Calculated properties

compound; case; method; remark; result
InSb (F-43m) with S replacing 3.12% of the Sb atoms (4.5×10²⁰ cm⁻³); periodically repeated neutral impurity, at the pure host's r2SCAN+rVV10 lattice constants, SOC not included; TASK on r2SCAN geometries; not checked against measurements; dopant scattering potential for electrons (rms matrix element times cell volume, between states 0.83 Å⁻¹ apart and 0.74 eV from the band edge) 300 eV Å³
InP (F-43m) with Sb replacing 1.56% of the P atoms (3.1×10²⁰ cm⁻³); periodically repeated neutral impurity, at the pure host's r2SCAN+rVV10 lattice constants, SOC not included; LAK on r2SCAN geometries; not checked against measurements; dopant scattering potential for electrons (rms matrix element times cell volume, between states 0.93 Å⁻¹ apart and 0.88 eV from the band edge) 43 eV Å³
GaP (F-43m) with S on 6.25% of the P sites (1.5×10²¹ cm⁻³); periodic array of neutral dopants, at the undoped r2SCAN lattice, no spin-orbit coupling; HSE06 on r2SCAN geometries; not checked against measurements; dopant scattering potential for electrons (rms matrix element times cell volume, between states 1.15 Å⁻¹ apart and 0.03 eV from the band edge) 76 eV Å³
F-doped 2H-WSe2 (P63/mmc) with 2.08% of Se sites substituted (6.7×10²⁰ cm⁻³); bulk van der Waals crystal, ordered neutral dopants, lattice fixed at undoped-host r2SCAN+rVV10 values, m (Cs) site, without spin-orbit coupling; LAK on r2SCAN+rVV10 geometries; "not checked against measurements; another form is close in energy, and other methods may prefer it"; dopant scattering potential for electrons (rms matrix element times cell volume, between states 0.64 Å⁻¹ apart and 0.01 eV from the band edge) 33 eV Å³